Computed values

surface-hydroxylated m-HfO2(-111) (2.3 OH_t and 2.3 OH_br per nm²), N atom (in C9H24HfN3; bonded to 2 C and Hf, and to Hf of the surface; one of 2 alike) of the adsorbed product of the step O-H* + Hf(NEtMe)4 → O-Hf(NEtMe)3* + HNEtMe, adsorbate coverage of 0.76 per nm² by r2SCAN+rVV10 (remark: the product may have lower forms) => bond length d(N-C) 1.48 Å, bond length d(N-Hf) 2.17 Å, N–Hf bond length to the surface 2.38 Å, height h above the top non-H atom of the adsorbate-free slab 0.6 Å
one He atom on defective freestanding ML h-BN (single V_B) by HSE06-D3(BJ) on r2SCAN+rVV10 geometries (remark: r2SCAN+rVV10 missed its lab check on the few such cases measured; partly strain, at r2SCAN+rVV10's lattice constant) => ETS − E_sheet − E_gas for permeation 1.78 eV, activation barrier Ea for the physisorbed species to penetrate the sheet 1.80 eV
Nb3Al [Pm-3n], Nb on Al's site by LAK + defect scattering theory (remark: not checked against measurements; the lattice has imaginary phonons in one or more functionals) => dρ_0/dc (c → 0) 15.9 μΩ cm per at.%
polar o-HfO2 with 3.12% of the cations replaced by Ba and 1.56% of the O sites left vacant as compensation, single-domain (111) epitaxial film at +2% in-plane biaxial strain, single Hf31BaO63 SQS, 1 ∥ long axis, 3 ∥ polarization defined relative to the fluorite phase by r²SCAN (remark: not checked against measurements) => elastic constant C44 84 GPa, elastic constant C55 60 GPa, elastic constant C66 102 GPa
near-interfacial V_O in an amorphous Al2O3/SiO2 bilayer, both layers amorphous, 2.6 Å deep in the a-Al2O3 layer measured from interface 1, bonded to 3 Al by HISS (remark: one site in one model; the same calculation in HSE06 missed its lab check) => Fermi level above the amorphous Al2O3 VBM at which charge states +1 and 0 have equal formation energy 4.68 eV
second transition state in the aqueous cleavage of the Ga-O bond of Ga(OH)2(H2O)-OSi(OH)3 (a cluster model of a silicate of Ga) by HF2⁻, 3 further explicit waters, etchant at 1 mol/L, a path on which the metal first binds the new group; at this point: Ga-F forms by ωB97M-V/SMD//B3LYP-D4 => bond order (Wiberg) of the Ga–O linkage to the departing fragment 0.60, central Ga atomic charge (IAO) 1.39 e, IAO charge on the leaving O -1.01 e, Wiberg bond order (WBO) of the forming gallium–fluorine bond 0.12
diffusion of the Ni vacancy along the coincidence interface of Si-terminated NiSi2(111) with Ti-terminated TiN(111), matched at 7:12 surface cells, rotated by 10.9°, TiN strained by -2.8% and -2.8% by RPBE (remark: the same calculation in r2SCAN missed its lab check; an idealized interface) => segregation energy relative to the same defect in bulk NiSi2 (negative = favourable) -0.34 eV
single W adatom on the Mo(110) surface whose outermost layer is one-quarter Si by transition-state theory on RPBE with r2SCAN+rVV10's prefactor (remark: not checked against measurements; the added element's arrangement is assumed; the prefactor is assumed, and may be tenfold off) => kex per path, adatom ↔ surface atom (T = 25 °C) 12 s⁻¹, kex per path, adatom ↔ surface atom (T = 100 °C) 2400 s⁻¹, kex per path, adatom ↔ surface atom (T = 250 °C) 970000 s⁻¹, kex per path, adatom ↔ surface atom (T = 400 °C) 2.8e+07 s⁻¹
Ge-Si bond breaking by F⁻(aq) in SiGe modeled as a GeH3-SiH3 cluster, 3 additional explicit water molecules, 1 M etchant, direct pathway without adduct formation by LC-ωPBE-D3(BJ)/SMD//B3LYP-D4 (remark: this method missed its lab check; ωB97M-V's barriers for Ge and SiGe are far above those from measured etch rates) => activation free energy at 25 °C (largest rise from the reactants or any earlier minimum) 180.2 kJ mol⁻¹, decadic logarithm of the Eyring–Polanyi rate per bond in s⁻¹ at 25 °C with etchant at 1 mol dm⁻³ -18.8
hydroxylated α-Al2O3(0001) (15.3 bridging OH/nm²), band of the C-H stretch of CH3 bonded to O (one mode per cell) at the reacting site after the step O-H* + Hf(OMe)4 → O-Hf(OMe)3* + MeOH, 1.4 nm² per periodic cell by rev-vdW-DF2 (remark: not checked against measurements; the product may have lower forms) => out-of-plane IR intensity per cell 7.6 km/mol
β-Si3N4, C_i defect, overall spin moment 0 μB when the defect charge is +2, 1 μB when it is +1 by r²SCAN (remark: such energies were too low in their lab check) => Eem^vert (e⁻ capture, initial q = +2) 3.23 eV, vertical optical ionization energy, hole to the valence band, initial charge state +2 1.76 eV
Al2O3 film on the Al0.25Ga0.75N(0001) substrate, Ga atom (bonded to 3 N at 1.98 to 2.11 Å and 1 Ga at 2.68 Å; 1.8 Å from the defect's centre; 5.9 Å into the Al0.25Ga0.75N from the interface at the Ga face (0001) of Al0.25Ga0.75N) at an N vacancy (charge -1; 6.1 Å into the Al0.25Ga0.75N from the interface at the N face (000-1) of Al0.25Ga0.75N) in a stack by HSE06 ΔSCF (remark: atoms' shifts narrowly missed their lab check; one small model of the interface; the glass has partly ordered) => Ga 2p binding energy shift referenced to the average in the interior of defect-free Al0.25Ga0.75N -0.87 eV
rutile SnO2, Au_i defect, best-case growth conditions for incorporation, μ_Au = 0 eV with the elemental standard state as zero by r2SCAN with HSE06 band edges (remark: a lower state may be missing; not checked against measurements) => defect formation energy of the +2 charge state for EF at the valence band edge 1.60 eV, defect formation energy of the +1 charge state for EF at the valence band edge 3.21 eV, ΔHf (EF = E_VBM + Eg/2) 4.45 eV
thermal ALD of NbSi2 on Si-terminated NbSi2(10-12) from NbBr5, then SiH2Cl2, doses: 10 Pa for 2 s then 100 Pa for 10 s, with 5 s purges by a mean-field microkinetic model on rev-vdW-DF2 (worse than guessing on published processes) (remark: this model missed its lab check; some by-products' volatility is assumed; saturation is unsure, as dense layers rebuild the surface; etching; that may be false, as this functional puts deposition too far uphill; the amount may depend on the film's assumed reach) => net growth per cycle (GPC) of Nb at 200 °C -1.6 atoms/nm², net growth per cycle (GPC) of Si at 200 °C -3.2 atoms/nm², net growth per cycle (GPC) of Nb at 300 °C -5.0 atoms/nm², net growth per cycle (GPC) of Si at 300 °C -10 atoms/nm², net growth per cycle (GPC) of Nb at 400 °C -5.0 atoms/nm², net growth per cycle (GPC) of Si at 400 °C -10 atoms/nm²
OH-terminated amorphous InGaZnO4 (6.9 OH nm⁻²), reaction HfCl4 → HfCl3* + Cl* at a full inhibitor layer of aniline (bound by aniline + OH* → C6H6N* + H2O; 4.3 per nm²), less one molecule per cell,, in-plane cell area 1.16 nm² by rev-vdW-DF2//r2SCAN+rVV10 (remark: not checked against measurements; from a constrained structure, not a true saddle; one patch of a glass that a learned potential made; the slab has a lower form) => TS energy relative to separated reactants -0.21 eV, surface reaction barrier starting from the adsorbed state 0.83 eV, shift of the transition-state energy by the inhibitor, inhibited less uninhibited surface, each at its best site 1.30 eV
methylated amorphous SiO2 (a model of SiOCH), with 2.8 Si-CH3 and 1.4 OH per nm², bis(ethylcyclopentadienyl)ruthenium adsorbed, 1.45 nm² cell, gas at 10 Pa by transition-state theory on rev-vdW-DF2//r2SCAN+rVV10 (remark: not checked against measurements; one patch of a glass that a learned potential made; the slab may have a lower form) => common logarithm of the fraction of sites occupied by the intact molecule at equilibrium at 250 °C, disregarding reactions -6.7